First-principles data

Within DFT-r2SCAN, monoclinic Os2Cs2OF10 [P2/c] is found to have an E_form of -2.36 eV per atom.